First-principles data

[GGA-PBEsol] 2H-copper aluminum oxide (space group P63/mmc): theoretical density = 5.134 g/cm3, average nearest-neighbor distance = 1.867 Å, a-axis length = 2.848 Å, lattice parameter c = 11.28 Å, avg. NN distance at the Al site (6 neighbors) = 1.908 Å [measured: a = 2.863, c = 11.314 Å (delafossite, 2H); CuAlO2 (rhombohedral, R-3m): density 5.104 g/cm³ (X-ray)]
[GGA-PBEsol] β-NaFeO2-type zinc germanium nitride: E_form = -0.5 eV atom⁻¹